DFT results

Q: What does HSE06 give for W3Ta2TiAl2 (space group Pm, monoclinic)?
A: The ΔEf is -0.12 eV atom⁻¹.